Task: estimate the r2SCAN result for LuTc$_{4}$Zr [P6$_{3}$mc, hexagonal].
Answer: ρ$_{calc}$ 10.53 g cm⁻³, cohesive energy of the solid 6.16 eV per atom and DOS(E$_{F}$) 0.98 per eV per atom

Q: What does r2SCAN give for InNaTe$_{4}$Zn$_{2}$ [Pmn2$_{1}$, orthorhombic]?
A: The ρ$_{calc}$ is 4.88 g cm⁻³, the energy relative to the most stable decomposition products is 35 meV per atom and the cohesive energy of the solid is 2.56 eV per atom.

Q: What does r2SCAN give for Al$_{3}$O$_{6}$Sc [Cm, monoclinic]?
A: The ρ$_{calc}$ is 3.59 g cm⁻³, the energy relative to the most stable decomposition products is 59 meV per atom and the cohesive energy of the solid is 6.57 eV per atom.

Q: What does r2SCAN give for pyrochlore yttrium pyrogermanate?
A: The ρ$_{calc}$ is 5.93 g cm⁻³, the energy relative to the most stable decomposition products is -48 meV per atom and the cohesive energy of the solid is 6.12 eV per atom.

Q: What does r2SCAN give for B$_{6}$LiMo$_{2}$ [P6/mmm, hexagonal]?
A: The ρ$_{calc}$ is 5.78 g cm⁻³, the energy relative to the most stable decomposition products is 22 meV per atom, the cohesive energy of the solid is 5.94 eV per atom and the DOS(E$_{F}$) is 0.23 per eV per atom.

Q: What does vdW-DF3-opt2 give for ClInSeSn [P4/nmm, tetragonal]?
A: The ρ$_{calc}$ is 4.93 g cm⁻³ and the energy relative to the most stable decomposition products is 40 meV per atom.

Q: What does optB86b-vdW give for zirconium monochloride [P-3m1, trigonal]?
A: The ρ$_{calc}$ is 4.79 g cm⁻³, the energy relative to the most stable decomposition products is 50 meV per atom and the DOS(E$_{F}$) is 0.70 per eV per atom.

Q: What does r2SCAN give for Ga$_{6}$Rh$_{4}$Sr [P-6m2, hexagonal]?
A: The ρ$_{calc}$ is 8.32 g cm⁻³, the energy relative to the most stable decomposition products is 108 meV per atom, the cohesive energy of the solid is 4.28 eV per atom and the DOS(E$_{F}$) is 0.47 per eV per atom.

Task: estimate the r2SCAN+D4 result for BSe$_{2}$Ta$_{2}$ [R-3m, rhombohedral].
Answer: ρ$_{calc}$ 10.05 g cm⁻³, energy relative to the most stable decomposition products 139 meV per atom and DOS(E$_{F}$) 0.47 per eV per atom

Q: What does r2SCAN give for As$_{2}$F$_{7}$Rb [C2, monoclinic]?
A: The ρ$_{calc}$ is 3.69 g cm⁻³, the energy relative to the most stable decomposition products is -2 meV per atom and the cohesive energy of the solid is 3.73 eV per atom.

Q: What does PBE give for B$_{2}$CLaPd$_{2}$ [I4/mmm, tetragonal]?
A: The ρ$_{calc}$ is 7.86 g cm⁻³, the energy relative to the most stable decomposition products is 52 meV per atom, the cohesive energy of the solid is 5.86 eV per atom and the DOS(E$_{F}$) is 0.36 per eV per atom.

Task: estimate the r2SCAN result for NaPSr [Pnma, orthorhombic].
Answer: ρ$_{calc}$ 3.08 g cm⁻³, energy relative to the most stable decomposition products 8 meV per atom and cohesive energy of the solid 3.07 eV per atom